Simulation summary

| crystal | symmetry | system | functional | result | experimental value |
|---|---|---|---|---|---|
| CaFeCoB6 | Imm2 | (121)-oriented surface | DFT (r2SCAN) | surface energy 1.92 J/m2 | - |
| ZnSe | P4/nmm | - | hybrid DFT (HSE06) | calculated least direct gap 2.66 eV | ZnSe (cubic, F-43m): band gap = 2.8 eV |